| crystal | symmetry | theory | harmonic average of the effective mass of holes over crystal directions [m0] | G_VRH [GPa] | Young's modulus (Voigt–Reuss–Hill average) [GPa] | elastic constant C11 [GPa] | elastic constant C12 [GPa] | elastic constant C13 [GPa] |
|---|---|---|---|---|---|---|---|---|
| MgP2 | I4122 | DFT (PBEsol) | 0.304 | 20.75 | 54.45 | 55.64 | 43.31 | 35.90 |